{"compound": "[Fe(C4H4O6)(OH)(H2O)3]⁻(aq)", "system": "distorted trigonal bipyramidal, quintet, ligand bound by 1 carboxyl O, protonated at alcohol O ×2; ligand, in any protonation state: L-tartrate", "method": "ωB97M-V/SMD//B3LYP-D4 with no outer waters", "Fe IAO atomic charge [e]": 1.39, "IAO charge on the L-tartrate ligand [e]": -1.62, "average IAO charge per water ligand [e]": 0.00, "IAO charge on the hydroxide ligand [e]": -0.76, "most positive IAO partial charge among the hydrogen atoms [e]": 0.420, "Fe atomic spin density": 3.75}